{"formula": "a free-standing (001) film of 3 cation layers cut from polar orthorhombic (Pca21) HfO2", "case": "polar axis c, with 1 × (F⁻ added on the positive face and O replaced by F on the negative face) per 26 Å² cell", "xc": "r2SCAN+rVV10", "remark": "not checked against measurements", "bulk-normalized polar displacement at the slab center (component along the bulk polarization) [%]": 114, "magnitude of the in-plane cation off-centering relative to the anions at the slab center [Å]": 0.052, "mid-film polar displacement δ_z (cations relative to anions, z toward the positive face) [Å]": 0.326}
{"formula": "isolated slab with 8 metal-atom layers built from bulk ferroelectric Pca21 Hf₀.₅Zr₀.₅O₂ in the (011) orientation", "case": "polar axis c, Hf and Zr in alternate planes, with 3 HF taken up on each face per 37 Å² cell", "xc": "r2SCAN+rVV10", "remark": "not checked against measurements", "bulk-normalized polar displacement at the slab center (component along the bulk polarization) [%]": 68, "magnitude of the in-plane cation off-centering relative to the anions at the slab center [Å]": 0.203, "mid-film polar displacement δ_z (cations relative to anions, z toward the positive face) [Å]": 0.074}
{"formula": "isolated slab with 5 metal-atom layers built from bulk ferroelectric Pca21 ZrO₂ in the (111) orientation", "case": "polar axis c, with 3 H2O taken up on each face per 46 Å² cell", "xc": "r2SCAN+rVV10", "remark": "not checked against measurements", "bulk-normalized polar displacement at the slab center (component along the bulk polarization) [%]": 69, "magnitude of the in-plane cation off-centering relative to the anions at the slab center [Å]": 0.203, "mid-film polar displacement δ_z (cations relative to anions, z toward the positive face) [Å]": 0.061}